Calculated properties

## gaseous ScCl3(thf)⁻, doublet, anion of: trichloro(tetrahydrofuran)scandium
ωB97X-D3(BJ) results
minimum center–ligand bond length r(Sc–Cl): 2.420 Å
longest Sc(center)–Cl(ligand) distance: 2.476 Å
Sc–O interatomic distance: 2.318 Å
narrowest Cl–Sc–Cl angle: 110 degrees
θ_max(Cl–Sc–Cl): 130 degrees
smallest Cl–Sc–O valence angle: 83 degrees